Li4NiSi2O7 in Cc; r2SCAN; magnetic moment 0.1 μB/atom
Cs3Ni2ZnF9 in P6_3/mmc, No. 194; PBE+U; magnetic moment 0.3 μB/atom